{"compound": "gaseous BH(OH)", "system": "name: hydrido(hydroxo)boron", "method": "binary-encounter-Bethe (BEB) theory on G0W0 levels//ωB97X-D3(BJ)", "remark": "not checked against measurements", "electron-impact ionisation rate coefficient for Maxwellian electrons at kT = 2 eV [m³/s]": 1.8e-16, "electron-impact ionisation rate coefficient for Maxwellian electrons at kT = 3 eV [m³/s]": 1.1e-15, "electron-impact ionisation rate coefficient for Maxwellian electrons at kT = 5 eV [m³/s]": 6.2e-15, "electron-impact ionisation rate coefficient for Maxwellian electrons at kT = 10 eV [m³/s]": 3e-14}
{"compound": "clean Si(001)-2×1, strained by +3.0% in its plane", "system": "neutral C atom on Si's site, 2.51 nm² cell", "method": "HSE06-D3(BJ)//r²SCAN+rVV10", "remark": "a bare dimer is flat rather than buckled in some state; its electronic state is in doubt; its k-points omit Γ, so the gap may be too wide; on this stretched face a flat dimer may be lower", "calculated gap of the thin slab with its surface states (with C in the third atomic layer (under a dimer row)) [eV]": 0.53, "highest occupied level of the slab (with C in the third atomic layer (under a dimer row), relative to vacuum) [eV]": -5.14, "lowest unoccupied level of the slab (with C in the third atomic layer (under a dimer row), relative to vacuum) [eV]": -4.60, "calculated gap of the thin slab with its surface states (with C in the fourth atomic layer (between the dimer rows)) [eV]": 0.50, "highest occupied level of the slab (with C in the fourth atomic layer (between the dimer rows), relative to vacuum) [eV]": -5.17, "lowest unoccupied level of the slab (with C in the fourth atomic layer (between the dimer rows), relative to vacuum) [eV]": -4.67}
{"compound": "zeta-niobium pentoxide", "system": "Au_{i}", "method": "DD-RSH-CAM", "remark": "a lower state may be missing; spin-orbit coupling matters here, and is left out; less sure for a partly filled d or f shell; this method missed its lab check", "E(3+/1+) - E_VBM [eV]": 2.28, "E_CBM - E(3+/1+) [eV]": 2.54}
{"compound": "H_i defect in amorphous Sn-Zn oxide, cation ratio Sn:Zn = 1:2", "system": "Fermi energy at EC, chemical potential set by ½H2", "method": "HISS", "remark": "a learned potential made the glass; not checked against measurements", "SD over samples of the formation energy at the ground-state site, q = +1 [eV]": 0.22, "s.d. across samples of the lowest-energy-site defect formation energy (charge state -1, hydride-only data for charge state -1) [eV]": 0.23}
{"compound": "GaP (F-43m) with Cd on 1.56% of the Ga sites (3.9×10²⁰ cm⁻³)", "system": "periodic array of neutral dopants, at the undoped r2SCAN lattice, no spin-orbit coupling", "method": "r2SCAN", "remark": "not checked against measurements", "v_doped/v_undoped (band velocity at the Fermi surface, supercell folding corrected)": 0.92, "Bloch spectral weight of the unfolded band at the Fermi level EF [%]": 82, "Cd band character at EF [%]": 3.5, "projected weight of the undoped band on the atom to be replaced, at the Fermi surface [%]": 0.4}
{"compound": "1T-PtS2 (monolayer, free-standing), defect: Pd adatom", "method": "r²SCAN+rVV10", "remark": "not checked against measurements", "binding energy of the free neutral atom to the sheet (positive if bound) [eV]": 2.71}
{"compound": "wurtzite gallium nitride", "system": "In_{Ga}–Ca_{Ga} complex, charge +1, spin 1, about Cs symmetry, nucleus: Ga with 4 N at 1.91 to 1.99 Å, 1.99 Å from the atom with the most spin, mean of 2 alike", "method": "PBEsol on HSE06 geometries", "⁶⁹Ga quadrupolar coupling constant CQ [MHz]": 16.0, "N↑ − N↓ in the atom's Voronoi cell [electrons]": 0.000}
{"compound": "tetragonal (P42/nmc) ZrO2 with Ba on 3.12% of the cation sites and W on 3.12% of the cation sites", "system": "stress-free, one quasi-random Zr30BaWO64 cell", "method": "r²SCAN+rVV10", "mean Bader charge on Ba atoms [e]": 1.53, "mean Bader charge on Zr atoms [e]": 2.69, "mean Bader charge on W atoms [e]": 3.10, "mean Bader charge on O atoms [e]": -1.33}
{"compound": "zinc-blende CdTe", "space_group": "F-43m", "system": "Cr on Cd's site, net spin 3 μB at charge +1 and 4 μB at charge 0", "method": "r2SCAN", "remark": "such values missed their lab check", "full width at half maximum of the emission band at 0 K for electron capture at charge +1 [eV]": 0.09}
{"compound": "a shorted capacitor of polar (Pca21) HfO2 (001) between Ti-ended TiN(111) electrodes", "system": "8 cation planes thick, rock-salt TiN strained to fit the film, abrupt single-domain model, polarization counted from cubic fluorite, with 1 O removed for each outermost cation at its top interface, polarized away from the top interface", "method": "r²SCAN+rVV10", "remark": "not checked against measurements", "Δ(E_CBM − EF) at the top interface relative to the stoichiometric termination [eV]": 0.22}
{"compound": "substitutional chlorine impurity (Cl_O) in an amorphous oxide of Ga and Zn in the atomic ratio 1:2", "method": "r2SCAN", "remark": "a learned potential made the glass; not checked against measurements", "width (standard deviation) of the distribution over sites of V_O filling energies (from half a molecule of Cl2, charge going from 0 to +1, EF = E_CBM) [eV]": 0.15, "width (standard deviation) of the distribution over sites of V_O filling energies (from half a molecule of Cl2, charge going from +2 to +1, EF = E_CBM) [eV]": 0.36}
{"compound": "ZrC", "space_group": "Fm-3m", "system": "Ir on C's site", "method": "r2SCAN", "remark": "not checked against measurements", "solution energy of Ir relative to bulk Ir and diamond [eV]": 4.88}